Calculated properties

Within r²SCAN, Tl2SrPbI6 in C2/m is found to have a ρ_calc of 5.657 g cm⁻³, an avg. NN distance rNN of 3.296 Å, a cell length a of 15.35 Å, a lattice constant b of 4.701 Å, a c-axis lattice parameter of 11.92 Å and a ∠(a, c) of the conventional cell of 90.35 degrees.

Within GGA-PBEsol, tetragonal NiRuSi₄ in P4/mmm is found to have a ρ_calc of 5.430 g cm⁻³, an avg. NN distance rNN of 2.354 Å, a mean interatomic distance between nickel and its 8 nearest neighbouring atoms of 2.339 Å and a mean interatomic distance between ruthenium and its 8 nearest neighbouring atoms of 2.428 Å.

hexagonal Ag₄Al₃In in P6̄m2 was studied in GGA-PBE, where its ρ_calc equals 7.222 g cm⁻³, its avg. NN distance rNN equals 2.833 Å, its cell length a equals 6.111 Å, its c-axis lattice parameter equals 4.459 Å, its mean interatomic distance between aluminum and its 12 nearest neighbouring atoms equals 2.941 Å and its mean interatomic distance between indium and its 12 nearest neighbouring atoms equals 2.977 Å.

Within GGA-PBEsol, cubic La₄Sn₃ in I4̄3d is found to have a ρ_calc of 6.703 g cm⁻³, an avg. NN distance rNN of 3.225 Å, a cell length a of 9.668 Å and a mean interatomic distance between tin and its 8 nearest neighbouring atoms of 3.350 Å.

CdAl2O4 in Cmcm was studied in GGA-PBEsol, where its ρ_calc equals 5.739 g cm⁻³, its avg. NN distance rNN equals 1.954 Å, its cell length a equals 2.884 Å, its lattice constant b equals 9.511 Å, its c-axis lattice parameter equals 9.722 Å and its mean interatomic distance between cadmium and its 6 nearest neighbouring atoms equals 2.317 Å.

monoclinic C₂GeO₄Si₃ in C2 was studied in PBE+D3(BJ), where its ρ_calc equals 3.668 g cm⁻³, its avg. NN distance rNN equals 1.729 Å, its cell length a equals 4.232 Å, its lattice constant b equals 12.38 Å, its c-axis lattice parameter equals 4.232 Å and its ∠(a, c) of the conventional cell equals 90.21 degrees.

orthorhombic Ge₄Hf₃Si₄Zr in C222 was studied in GGA-PBEsol, where its ρ_calc equals 8.601 g cm⁻³, its avg. NN distance rNN equals 2.663 Å, its cell length a equals 8.689 Å, its lattice constant b equals 8.986 Å, its c-axis lattice parameter equals 5.091 Å and its mean interatomic distance between zirconium and its 10 nearest neighbouring atoms equals 2.837 Å.

rhombohedral Br₃Cl₃Cs₂Pt in R3m was studied in GGA-PBE, where its ρ_calc equals 4.199 g cm⁻³, its avg. NN distance rNN equals 2.736 Å, its cell length a equals 7.678 Å, its c-axis lattice parameter equals 18.75 Å and its mean interatomic distance between cesium and its 12 nearest neighbouring atoms equals 3.846 Å.

WMoSeTe3 in Imm2 was studied in rev-vdW-DF2, where its ρ_calc equals 8.470 g cm⁻³, its avg. NN distance rNN equals 2.670 Å, its cell length a equals 3.478 Å, its lattice constant b equals 27.78 Å, its c-axis lattice parameter equals 6.019 Å and its mean interatomic distance between selenium and its 3 nearest neighbouring atoms equals 2.563 Å.

Ti4Ni4PtGeSi2 in Pm was studied in GGA-PBE, where its ρ_calc equals 7.466 g cm⁻³, its avg. NN distance rNN equals 2.428 Å, its cell length a equals 6.280 Å, its lattice constant b equals 3.658 Å, its c-axis lattice parameter equals 7.271 Å and its ∠(a, c) of the conventional cell equals 92.64 degrees.

Within DFT-LDA, orthorhombic AlInN₆Sc₄ in Cmmm is found to have a ρ_calc of 5.208 g cm⁻³, an avg. NN distance rNN of 2.147 Å, a cell length a of 4.422 Å, a lattice constant b of 13.25 Å, a c-axis lattice parameter of 4.416 Å and a mean interatomic distance between indium and its 6 nearest neighbouring atoms of 2.237 Å.

Within r²SCAN, monoclinic Cd₂Te₃Zn in Pm is found to have a ρ_calc of 5.666 g cm⁻³, an avg. NN distance rNN of 2.726 Å, a cell length a of 7.860 Å, a lattice constant b of 4.520 Å, a c-axis lattice parameter of 11.10 Å and a ∠(a, c) of the conventional cell of 90.07 degrees.

Within DFT-LDA, rhombohedral AsSb₃ in R3m is found to have a ρ_calc of 6.779 g cm⁻³, an avg. NN distance rNN of 2.823 Å, a cell length a of 4.178 Å, a c-axis lattice parameter of 21.39 Å, a mean interatomic distance between antimony and its 6 nearest neighbouring atoms of 3.035 Å and a mean interatomic distance between arsenic and its 6 nearest neighbouring atoms of 2.944 Å.

triclinic AlAsIn₄P₃Sb in P1 was studied in GGA-PBEsol, where its ρ_calc equals 4.904 g cm⁻³, its avg. NN distance rNN equals 2.500 Å, its cell length a equals 5.951 Å, its lattice constant b equals 7.266 Å, its c-axis lattice parameter equals 7.286 Å and its mean interatomic distance between phosphorus and its 4 nearest neighbouring atoms equals 2.515 Å.

Ta3NbW2C6 in P-62m was studied in r²SCAN, where its ρ_calc equals 13.34 g cm⁻³, its avg. NN distance rNN equals 2.231 Å, its cell length a equals 5.197 Å, its c-axis lattice parameter equals 5.724 Å, its mean interatomic distance between niobium and its 6 nearest neighbouring atoms equals 2.249 Å and its mean interatomic distance between tungsten and its 6 nearest neighbouring atoms equals 2.214 Å.

orthorhombic SSe₂TeZn₄ in Pmm2 was studied in r²SCAN, where its ρ_calc equals 5.176 g cm⁻³, its avg. NN distance rNN equals 2.422 Å, its cell length a equals 4.042 Å, its lattice constant b equals 8.093 Å, its c-axis lattice parameter equals 5.678 Å and its mean interatomic distance between zinc and its 4 nearest neighbouring atoms equals 2.475 Å.